Calculated properties

Within r²SCAN, the (11-20) surface of Nb2Be3Al (P63/mmc) is found to have an electron work function of 4.64 eV.
Within r²SCAN, Ti5Al2Sn(111) (Fmmm) is found to have an electron work function of 4.02 eV.
Within r²SCAN, the (0001) surface of Ir2PbSn2 (P63/mmc) is found to have an electron work function of 4.35 eV.
Within r²SCAN+rVV10, Sc5O6(001) (C2/m) is found to have an electron work function of 3.33 eV.
The (010) surface of Ti3CuN (Cmcm) was studied in r²SCAN, where its electron work function equals 4.06 eV.
NiV9O15(01-2) (P-1) was studied in r²SCAN+rVV10, where its electron work function equals 3.95 eV.
Within r²SCAN, Zr2Co3Ga(10-11) (P6_3/mmc) is found to have an electron work function of 3.53 eV.
L21-Ni2TiAl(211) (without spin polarization) was studied in r²SCAN, where its electron work function equals 4.01 eV.
Pd3CdPbS2(0001) (R-3m) was studied in r²SCAN, where its electron work function equals 4.40 eV.
The (0001) surface of 1T-CrTe2 (P-3m1) was studied in r²SCAN+rVV10, where its electron work function equals 5.57 eV.
Within r²SCAN, ZrNi2B2(110) (I4/mmm) (without spin polarization) is found to have an electron work function of 4.22 eV.
Within r²SCAN, ordered Zr0.8Ti0.2N(201) (C2/m) is found to have an electron work function of 2.76 eV.
Within PBEsol, Sc5Pb3(0001) (P6_3/mcm) is found to have an electron work function of 3.05 eV.
The (10-14) surface of MnCo5Ga4 (R-3m) was studied in r²SCAN, where its electron work function equals 4.59 eV.
ScZr5N6(10-1) (C2/m) was studied in r²SCAN, where its electron work function equals 2.03 eV.
Within r²SCAN+rVV10, half-Heusler YPtBi(100) is found to have an electron work function of 3.84 eV.
ScTeSe4(310) (C2/m) was studied in rev-vdW-DF2, where its electron work function equals 5.23 eV.
Within r²SCAN, fcc Ac(110) is found to have an electron work function of 2.88 eV.
YHf3(111) (Pm-3m) was studied in r²SCAN, where its electron work function equals 3.79 eV.
Within PBEsol, ordered TiGe0.5Si1.5(101) (C222_1) is found to have an electron work function of 4.30 eV.
HfBe5(20-21) (P6/mmm) was studied in r²SCAN, where its electron work function equals 4.43 eV.
Ta3Al(221) (Pm-3n) was studied in r²SCAN+rVV10, where its electron work function equals 4.07 eV.
Sc3PdAl3Si2(20-21) (P-62m) was studied in r²SCAN+rVV10, where its electron work function equals 4.20 eV.
Zr54Os17(010) (Immm) was studied in r²SCAN, where its electron work function equals 3.83 eV.